Calculations on Sr₃As₄(010) (Fdd2)/Ba₂NF(0001) (R3̄m) with r2SCAN+rVV10 yield a work of separation of 0.785 J/m², a shortest distance across of 2.29 Å and an interface dipole of 0.571 eV.
Calculations on MgF₂(110) (P4₂/mnm) covered by ZnF₂(110) (P4₂/mnm) with r2SCAN+rVV10 with HSE06 band edges yield a valence offset (film less substrate) of 0.810 eV and a conduction offset (film less substrate) of -2.67 eV.
With r2SCAN+rVV10, we obtain for CuZn(110) on TiN(110) (rock salt structure) a work of separation of 2.84 J/m², a work of adhesion (at most twice the metal's surface energy) of 2.84 J/m², a contact angle of 40.9 degrees and a spacing of 2.14 Å.
Calculations on 1L-ZrSe₂/1L-GaTe with HSE06 with r2SCAN's spin-orbit shift yield a calculated lower sheet's gap of 2.11 eV and a calculated upper sheet's gap of 1.08 eV.
Calculations on F-43m ErAuSn(110) on P3221 SiO2(01-11) with r2SCAN+rVV10 yield a work of separation of 1.81 J/m², a shortest distance across of 2.10 Å and an interface dipole of 0.0157 eV.
With r2SCAN+rVV10 with HSE06 band edges, we obtain for Fm-3m NdSb(100) on P63mc AlN(10-10) (remark: this method failed a lab check: a barrier's change between two metals on one substrate; 4f levels left out) an electron barrier of 2.17 eV and a hole barrier of 3.47 eV.
Calculations on BaCu₂O₂(100) (I4₁/amd)/AlGaAs₂(100) (P4̄m2) [zincblende (110)], fit 2 with r2SCAN+rVV10 yield a work of separation of 0.943 J/m², a shortest distance across of 1.78 Å and an interface dipole of -1.43 eV.
Calculations on Hf₂S(0001) (P6₃/mmc) deposited on InVO₄(010) (Cmcm) with r2SCAN+rVV10 with HSE06 band edges (remark: this method failed a lab check: a barrier's change between two metals on one substrate) yield an electron barrier of 1.33 eV and a hole barrier of 3.32 eV.
Calculations on the Ge/InAlP (31.25% In) heterojunction on Ge(110) with HSE06 + spin-orbit coupling yield a hole barrier from the first layer into the second of 1.43 eV, a calculated first layer's gap of 0.716 eV and a calculated second layer's gap of 2.17 eV.
Calculations on an In(101) coating on X1 oxyorthosilicate-structured La₂SiO₅(100) with r2SCAN+rVV10 with HSE06 band edges yield an electron barrier of 2.27 eV.
Calculations on orthorhombic Sn₂CuCoSc₂ (space group Pmc2₁, no. 26) with r2SCAN meta-GGA yield a density of 6.62 g/cm³, an energy above competing phases of 67 meV/atom, a cohesive energy of 4.34 eV/atom and a states at Fermi level of 0.27 per eV per atom.
Calculations on hexagonal TaScN₂ (space group P6₃/mmc, no. 194) with r2SCAN meta-GGA yield a strain at the best match to AlN(0001) that keeps its symmetry of 1.6 %, a smallest cell that fits AlN(0001) within 2% of 8 Å², a strain at the best simple match to AlN(0001) that keeps its symmetry of 1.6 % and a strain at the best simple match to AlN(0001) of 1.6 %.
Calculations on CaS(100) (Fm3̄m)/SrTiN₂(001) (P4/nmm), fit 2 with r2SCAN+rVV10 yield a work of separation of 0.435 J/m², a shortest distance across of 2.58 Å and an interface dipole of 0.542 eV.
Calculations on the InAs/MgSeTe (56.25% Te) heterojunction on InAs(110) with HSE06 + spin-orbit coupling (remark: this method failed a lab check: barrier for electrons) yield an electron barrier from the first layer into the second of 1.55 eV.
With r2SCAN+rVV10, we obtain for Sn(110) (I4₁/amd)/Ru₄Si₃(001) (Pnma) a work of separation of 2.37 J/m², a shortest distance across of 2.61 Å and a contact potential of -0.0288 eV.
With r2SCAN+rVV10 with HSE06 band edges, we obtain for ScNiSb(100) (F4̄3m) covered by Cs₂P₃(111) (Fmmm) a valence offset (film less substrate) of -0.429 eV and a conduction offset (film less substrate) of 0.599 eV.